First-principles data

the reactant complex of the gas-phase oxidative addition Ru(CO)3 + SiHCl3 → RuH(SiCl3)(CO)3, singlet by ωB97X-V → Ru-Cl distance (shorter additional bond between the two reactants) 2.56 Å, Ru-Cl Mayer bond order (shorter additional bond between the two reactants) 0.29, Ru-Cl distance (longer additional bond between the two reactants) 2.94 Å, Ru-Cl Mayer bond order (longer additional bond between the two reactants) 0.13, total Hirshfeld charge on the first reactant's atoms -0.19 e